HSE06 run on monoclinic zirconium(IV) oxide (P2_1/c, monoclinic), defect pair of zirconium-site yttrium and zirconium-site lanthanum, charge -1, spin 1/2, about C1 symmetry, nucleus: Zr with 7 O at 2.02 to 2.37 Å, 2.08 Å from the atom with the most spin (remark: this charge is never the stable one) finished: C_Q(⁹¹Zr) = -45.9 MHz, electric field gradient asymmetry parameter = 0.35, spin-up minus spin-down electron count in the atom's Voronoi cell = -0.017 electrons, s-orbital spin population in the atom's PAW sphere = -0.003 electrons, d-projected spin magnetization within the atom's PAW sphere = -0.014 electrons
HSE06 run on monoclinic hafnium(IV) oxide, defect pair of hafnium-site zirconium and hafnium-site aluminum, charge 0, spin 1/2, about C1 symmetry, nucleus: Zr with 7 O at 2.05 to 2.42 Å, part of the defect, 4.75 Å from the atom with the most spin (remark: a lower, rearranged state exists) finished: C_Q(⁹¹Zr) = -37.7 MHz, electric field gradient asymmetry parameter = 0.12, spin-up minus spin-down electron count in the atom's Voronoi cell = 0.000 electrons
r2SCAN on HSE06 geometries run on ordered Hf0.5Zr0.5O2 (Pc, monoclinic), defect pair of hafnium-site tungsten and hafnium-site strontium, polar orthorhombic phase, Hf and Zr in alternate (001) planes, charge -2, spin 1, about C1 symmetry, nucleus: Zr with 7 O at 2.04 to 2.25 Å, 3.43 Å from the atom with the most spin (remark: not checked against measurements) finished: C_Q(⁹¹Zr) = 18.8 MHz
PBEsol on HSE06 geometries run on zircon-type ZrSiO4, oxygen-site fluorine, charge 0, spin 1/2, about Cs symmetry, nucleus: Zr with 7 O at 2.06 to 2.28 Å and 1 F at 2.28 Å, 3.91 Å from the atom with the most spin (remark: not checked against measurements; this charge is never the stable one) finished: C_Q(⁹¹Zr) = -34.9 MHz
HSE06 run on wurtzite aluminium nitride, defect pair of aluminum-site zirconium and aluminum-site zirconium, charge -1, spin 1/2, about Cs symmetry, nucleus: Zr with 5 N at 2.10 to 2.79 Å, part of the defect, 2.79 Å from the atom with the most spin (remark: not checked against measurements) finished: C_Q(⁹¹Zr) = -27.6 MHz, electric field gradient asymmetry parameter = 0.64
DD-PBE0 on HSE06 geometries run on sapphire (aluminum(III) oxide), defect pair of aluminum-site zirconium and aluminum-site zirconium, charge +1, spin 1/2, about D3 symmetry, nucleus: Zr with 6 O at 2.02 to 2.16 Å, part of the defect and with the most spin, mean of 2 alike (remark: not checked against measurements) finished: C_Q(⁹¹Zr) = -21.3 MHz